DD-PBE0 on HSE06 geometries run on wurtzite aluminum nitride (P63mc), antisite aluminum on the nitrogen sublattice (AlN), charge +1, spin 3/2, about C3v symmetry, nucleus: Al with 4 N at 1.85 to 1.95 Å and 1 Al at 2.61 Å, 4.58 Å from the atom with the most spin, mean of 3 alike (remark: the isotropic part lacks core polarization) finished: isotropic component of the aluminum-27 hyperfine interaction = 5.44 MHz, ²⁷Al anisotropic hyperfine constant b (A∥ = a + 2b) = 0.72 MHz
PBEsol on HSE06 geometries run on corundum (alumina), copper substituting for aluminum (CuAl), charge 0, spin 1, about C3 symmetry, nucleus: Al with 6 O at 1.84 to 1.98 Å, 3.24 Å from the atom with the most spin, mean of 3 alike (remark: the isotropic part lacks core polarization) finished: isotropic component of the aluminum-27 hyperfine interaction = -1.31 MHz, ²⁷Al anisotropic hyperfine constant b (A∥ = a + 2b) = 0.48 MHz